[r2SCAN+SOC] ZrMoSeTe3 (P3m1, no. 156), substitutional Sb on the Te site (SbTe) (site 3 of 3), substituted fraction x = 1/12: DOS near E_F (about ±0.4 eV) = 0.417 states/eV per atom
[TASK] Nd2Pt2O7 (Fd-3m): largest on-site spin moment = 2.880 Bohr magnetons
[PBEsol] Mg2Cd2STe3 (Pm, no. 6), substitutional Cl on the S site (ClS), substituted fraction x = 1/4: unit-cell edge length a = 7.731 angstrom, cell length b = 4.521 angstrom, c = 7.693 angstrom, avg. dopant–NN distance (4 neighbors) = 2.984 angstrom, relative change in mean atomic volume = 2.630 %
[LDA] PdAl3 (Pnma, no. 62), (100) slab, 13.4 Å thick (remark: doubtful): DOS near E_F (about ±0.2 eV) = 0.347 states/eV per atom